Calculated properties

## tetrataenite (NiFe), (110) in-plane biaxial strain of +0.5%
vdW-DF2 results
mean density of states in a window of roughly ±0.2 eV centred on E_F: 0.699 states/eV per atom
spin polarisation in the vicinity of the Fermi level: -49.46 %
largest on-site spin moment: 2.652 μ_B
energy relative to the unstrained structure: 0.303 meV/atom
mean in-plane stress σ_∥ (positive = tensile): 0.805 GPa
experiment: unstrained Fe0.5Ni0.5 (alloy, Fm-3m): ordered moment 2.54 μB (single crystal, for Fe, 300 K, disordered, neutron scattering)

## Ge2MnSe4 (space group R-3m), P = 3 GPa
SOGGA results
mean density of states in a window of roughly ±0.2 eV centred on E_F: 0.456 states/eV per atom
spin polarisation in the vicinity of the Fermi level: 31.87 %
largest on-site spin moment: 3.397 μ_B

## Rh3Cu (space group P4/mmm), constrained to the Ag3Cu lattice
MS0 results
mean density of states in a window of roughly ±0.2 eV centred on E_F: 1.095 states/eV per atom

## VCu3 (space group Fm-3m)
rSCAN results
mean density of states in a window of roughly ±0.2 eV centred on E_F: 0.529 states/eV per atom
mean carrier speed at the Fermi energy: 2.937 10⁵ m/s

## HfAgZn (space group P-6m2)
GGA-PBEsol results
mean density of states in a window of roughly ±0.2 eV centred on E_F: 0.526 states/eV per atom
mean carrier speed at the Fermi energy: 5.026 10⁵ m/s
direction-averaged Drude plasma frequency: 5.030 eV
basal-plane Drude plasma energy ħω_p: 3.428 eV
unscreened plasma frequency along c: 7.239 eV
bulk resistivity × MFP, directional mean: 11.38 10⁻¹⁶ Ω m²

## tetragonal MoGe2, uniaxial [100] strain of -3.6%, laterally clamped
LDA results
mean density of states in a window of roughly ±0.2 eV centred on E_F: 0.259 states/eV per atom
mean carrier speed at the Fermi energy: 4.245 10⁵ m/s
energy relative to the unstrained structure: 22.16 meV/atom
longitudinal stress in uniaxial tension (+) or compression (−): -13.89 GPa

## Nb2CrRu (space group Fm-3m)
GGA-PBEsol results
mean density of states in a window of roughly ±0.2 eV centred on E_F: 0.491 states/eV per atom
Hill-averaged shear modulus G_H: 94.09 GPa
modulus of elasticity (Hill average): 250.3 GPa
elastic constant C11: 445.4 GPa
elastic constant C12: 146.2 GPa
elastic constant C44: 68.35 GPa

## 1T-PdSe2, P = 1 GPa
r2SCAN+D3(BJ) results
mean density of states in a window of roughly ±0.2 eV centred on E_F: 0.379 states/eV per atom
mean carrier speed at the Fermi energy: 5.566 10⁵ m/s